Calculated properties

MACE-MPA-0 (machine-learned potential) predicts that the (100) surface of PtNi₃Al₄ (No. 65) (14.6 Å film) has a surface energy σ of 1.93 J/m2. GGA-PBE gives a neutral N vacancy (next to 3 Ti and 3 Zr) in HfZrTiN3 (P3m1) (24-atom cell) an average outward displacement of the defect's nearest neighbors of 0.069 angstrom and a largest host-atom relaxation distance of 0.101 angstrom. vdW-DF-cx predicts that nickel oxide (No. 166) has a highest spin moment of any atom of 1.272 Bohr magnetons. In experiments on it, the ordered moment is 1.8 μB (NaCl type, rhombohedrally distorted, for Ni). PET-MAD-S 1.6 (machine-learned potential) predicts that a neutral vacant nitrogen site in Zr₂CN (No. 166) (28-atom cell, from the pure elements) has an E_form of 3.46 eV.